Calculated properties

DFT (PBEsol) gives the (112̄0) NiAs-type CrTe surface (space group P6₃/mmc, no. 194) (8.2 Å thick film) (remark: doubtful: it includes the strain energy of another functional's geometry) a surface energy per unit area of 0.6 J m-2. r2SCAN meta-GGA gives the (1 1 0) Ta₂TiC₃ surface (space group I4/mmm, no. 139) (8.8 Å thick film) (remark: doubtful: it includes the strain energy of another functional's geometry) a surface energy per unit area of 1.6 J m-2. DFT (PBEsol) predicts that the (101̄0) surface of fully lithiated graphite (LiC₆) (7.5 Å thick film) has a surface energy per unit area of 4.1 J m-2. DFT (PBEsol) predicts that the (1 1 0) Ta₂W₂Mo₃ surface (space group C2/m, no. 12) (4.4 Å thick film) has a surface energy per unit area of 3.4 J m-2. AM05 predicts that the (0 1 0) TaNb surface (space group Cmme, no. 67) (9.4 Å thick film) has a surface energy per unit area of 2.6 J m-2. DFT (PBE) gives the (112̄0) BaPtSb surface (space group P6̄m2, no. 187) (4.5 Å thick film) (remark: doubtful: it includes the strain energy of another functional's geometry) a surface energy per unit area of 0.5 J m-2. WC predicts that the (112̄0) SnGe₄STe₄ surface (space group R3m, no. 160) (4.2 Å thick film) has a surface energy per unit area of 0.3 J m-2. revPBE gives the (10-10) surface of hcp Hf (space group P63/mmc) (8.2 Å film) (remark: doubtful: it includes the strain energy of another functional's geometry) a surface energy per unit area of 1.8 J m-2.